First-principles data

When initially bare Rh(100), after adsorbing 3.5 F per nm² (1.15 nm² cell) is calculated with r2SCAN+rVV10 (remark: its electronic state is in doubt), the number of cleaved back bonds in the supercell is 0.
When Cl-covered Pd(100) at a coverage of 9.9 Cl atoms/nm², starting from the clean surface (1.21 nm² slab cell) is calculated with r2SCAN+rVV10 (remark: its electronic state is in doubt; r2SCAN+rVV10's magnetism here may be an artefact), the number of cleaved back bonds in the supercell is 0.
When clean hexagonal La2O3(0001) after uptake of 5.8 HF/nm² (1.20 nm² slab cell) is calculated with r2SCAN+rVV10 (remark: a rebuilt layer, which a real surface needn't reach), the number of cleaved back bonds in the supercell is 40.
When a rearranged form of hydroxylated tetragonal SrTiO3(001), SrO-ended, with OH that bridge two Sr and lattice OH, after adsorbing 3.3 HCl per nm² (1.21 nm² cell) is calculated with r2SCAN+rVV10 (remark: a rebuilt layer, which a real surface needn't reach), the number of cleaved back bonds in the supercell is 4.
We ran r2SCAN+rVV10 on initially bare monoclinic WO3(001), after adsorbing 1.8 HF per nm² (1.08 nm² cell) and found that its number of cleaved back bonds in the supercell is 0.
We ran r2SCAN+rVV10 on Si(110), each top Si atom capped by one H, after adsorption of 1.6 HF nm⁻² (1.25 nm² slab cell) (remark: a rebuilt layer, which a real surface needn't reach) and found that its number of cleaved back bonds in the supercell is 3.